{"formula": "BeZnSnGeAs4", "sg": "I-4", "case": "(116) surface", "xc": "r²SCAN", "surface formation energy [J m-2]": 0.84}
{"formula": "antiperovskite InNNi3", "case": "spin-orbit: if heavy", "xc": "linear response in r²SCAN", "electron-phonon coupling constant": 0.25}
{"formula": "AsKZn (0001) surface", "sg": "P-6m2", "xc": "r²SCAN+rVV10", "remark": "may be polar", "surface formation energy [J m-2]": 0.92}
{"formula": "thallium indium diselenide", "sg": "R-3m", "xc": "r²SCAN", "ε(0)": 39.8}